Cs2Hg2CdTe3S (C2/m) by HSE06 → calculated band-gap energy 2.19 eV
LuMgAu2Sn2(100) surface (P-4m2) by r2SCAN → work function φ 4.12 eV